bare bixbyite Y2O3(111), reaction YCl3(CH3CN)* + 3 H* (on O) → Y vacancy holding 3 H + YCl3(CH3CN)(g) at a top Y atom (originally bonded to 5 O), 1.94 nm² cell; RPBE//r2SCAN+rVV10 (remark: not checked against measurements; a state may be metastable); energy cost of releasing the etch product from the surface into the gas phase 3.79 eV
AgCl(100) slab, reaction Ag(HCOO)* → Ag vacancy + Ag(HCOO)(g) at a top Ag atom (originally bonded to 4 Cl), 1.81 nm² cell; ωB97M-V//r2SCAN+rVV10 (remark: not checked against measurements; the whole slab distorted, so it may not be the real surface); energy cost of releasing the etch product from the surface into the gas phase 2.76 eV
ZnF₂(110) slab, reaction Zn(PEt3)* + 2 F* → Zn vacancy + ZnF2(PEt3)(g) at a top Zn atom (originally bonded to 5 F), 1.65 nm² cell; r2SCAN+rVV10 (remark: not checked against measurements); energy cost of releasing the etch product from the surface into the gas phase 5.05 eV
beta-ZrF₄ (100), reaction Zr(CF3COO)2* + 2 F* → Zr vacancy + ZrF2(CF3COO)2(g) at a top Zr atom (originally bonded to 6 F), 1.54 nm² cell; rev-vdW-DF2//r2SCAN+rVV10 (remark: not checked against measurements); energy cost of releasing the etch product from the surface into the gas phase 3.25 eV